Simulation summary

| Crystal | Space group | Theory | Result |
|---|---|---|---|
| lintisite (Na<sub>3</sub>LiTi<sub>2</sub>Si<sub>4</sub>O<sub>14</sub>·2H<sub>2</sub>O) | - | r2SCAN | n-type DOS effective mass 30 mₑ; effective density of states at the conduction band edge at 300 K 4.1e+21 per cm³; energy of the next conduction band above the lowest one 0.00 eV; valence-band hole effective mass 22 mₑ; effective hole mass for density of states calculations 19 mₑ; N<sub>v</sub> at 300 K 2e+21 per cm³ |
| C<sub>10</sub>H<sub>6</sub>Te<sub>2</sub> | P-1, No. 2 | r²SCAN+rVV10 | n-type DOS effective mass 2.3 mₑ; effective density of states at the conduction band edge at 300 K 8.7e+19 per cm³; energy of the next conduction band above the lowest one 0.30 eV; valence-band hole effective mass 2.7 mₑ; effective hole mass for density of states calculations 4.1 mₑ; N<sub>v</sub> at 300 K 2.1e+20 per cm³ |
| cubic francium iridium chloride (Fr2IrCl6) | No. 225 | r²SCAN+rVV10 | n-type DOS effective mass 2.6 mₑ; effective density of states at the conduction band edge at 300 K 1.1e+20 per cm³; energy of the next same-spin conduction band above the lowest conduction band 2.23 eV; valence-band hole effective mass 9.6 mₑ; effective hole mass for density of states calculations 14 mₑ; N<sub>v</sub> at 300 K 1.3e+21 per cm³ |
| LiCa<sub>2</sub>InGe<sub>2</sub> (lithium calcium indium germanide) | Pnma, No. 62 | r2SCAN | n-type DOS effective mass 0.85 mₑ; effective density of states at the conduction band edge at 300 K 2e+19 per cm³; energy of the next conduction band above the lowest one 0.00 eV; valence-band hole effective mass 0.20 mₑ; effective hole mass for density of states calculations 0.26 mₑ; N<sub>v</sub> at 300 K 3.3e+18 per cm³ |
| Na<sub>2</sub>InNpCl<sub>6</sub> (sodium indium neptunium chloride) | R3, No. 146 | r²SCAN+rVV10 | n-type DOS effective mass 18 mₑ; effective density of states at the conduction band edge at 300 K 1.9e+21 per cm³; energy of the next same-spin conduction band above the lowest conduction band 0.11 eV; absolute energy difference between the majority- and minority-spin conduction band edges 0.70 eV; effective hole mass for density of states calculations 20 mₑ; N<sub>v</sub> at 300 K 2.3e+21 per cm³ |
| Li4Mn3Fe(BO3)4 | P1 | r²SCAN+U | n-type DOS effective mass 0.69 mₑ; effective density of states at the conduction band edge at 300 K 1.4e+19 per cm³; energy of the next same-spin conduction band above the lowest conduction band 0.19 eV; effective hole mass for density of states calculations 19 mₑ; N<sub>v</sub> at 300 K 2.1e+21 per cm³; E(VB) − E(VB−1) in the spin channel of the valence-band maximum 0.30 eV |
| LiSr2IO6 | C2/m | r2SCAN | n-type DOS effective mass 0.72 mₑ; effective density of states at the conduction band edge at 300 K 1.5e+19 per cm³; energy of the next conduction band above the lowest one 3.02 eV; valence-band hole effective mass 2.2 mₑ; effective hole mass for density of states calculations 6.5 mₑ; N<sub>v</sub> at 300 K 4.1e+20 per cm³ |
| CdZn<sub>3</sub>O<sub>4</sub> (cadmium zinc oxide) | Pmn2<sub>1</sub>, No. 31 | r2SCAN | n-type DOS effective mass 0.16 mₑ; effective density of states at the conduction band edge at 300 K 1.6e+18 per cm³; energy of the next conduction band above the lowest one 4.00 eV; valence-band hole effective mass 1.8 mₑ; effective hole mass for density of states calculations 2.6 mₑ; N<sub>v</sub> at 300 K 1e+20 per cm³ |
| La<sub>3</sub>NSe<sub>3</sub> | Pnma, No. 62 | r²SCAN+rVV10 | n-type DOS effective mass 0.60 mₑ; effective density of states at the conduction band edge at 300 K 1.2e+19 per cm³; energy of the next conduction band above the lowest one 0.33 eV; valence-band hole effective mass 1.2 mₑ; effective hole mass for density of states calculations 1.1 mₑ; N<sub>v</sub> at 300 K 2.9e+19 per cm³ |
| Rb<sub>2</sub>ZnGe (rubidium zinc germanide) | Cmcm, No. 63 | r2SCAN | n-type DOS effective mass 0.63 mₑ; effective density of states at the conduction band edge at 300 K 1.3e+19 per cm³; energy of the next conduction band above the lowest one 0.00 eV; valence-band hole effective mass 1.5 mₑ; effective hole mass for density of states calculations 1.8 mₑ; N<sub>v</sub> at 300 K 6.2e+19 per cm³ |
| SrBi<sub>2</sub>TiO<sub>6</sub> (strontium bismuth titanium oxide) | R3, No. 146 | r2SCAN | n-type DOS effective mass 6.3 mₑ; effective density of states at the conduction band edge at 300 K 3.9e+20 per cm³; energy of the next conduction band above the lowest one 0.09 eV; valence-band hole effective mass 4.6 mₑ; effective hole mass for density of states calculations 13 mₑ; N<sub>v</sub> at 300 K 1.1e+21 per cm³ |
| Li<sub>3</sub>LaI<sub>6</sub> (lithium lanthanum iodide) | C2, No. 5 | r²SCAN+rVV10 | n-type DOS effective mass 34 mₑ; effective density of states at the conduction band edge at 300 K 5e+21 per cm³; energy of the next conduction band above the lowest one 0.01 eV; valence-band hole effective mass 1.7 mₑ; effective hole mass for density of states calculations 2.6 mₑ; N<sub>v</sub> at 300 K 1.1e+20 per cm³ |